amorphous InGaZnO4 of low density (5.53 g/cm³), O atom (bonded to 4 In at 2.13 to 2.43 Å), defect-free, quenched sample 3 by LAK on r2SCAN geometries (remark: such values missed their lab check; a learned potential made the glass) → ¹⁷O quadrupole coupling C_Q (eQV_zz/h) 3.17 MHz